Calculated properties

We ran mBJ on As1 Na6 O8 P1 (P23, no. 195) (at 7.5 GPa) (remark: doubtful) and found that its mh* (harmonic average over directions) is 6.668 m₀.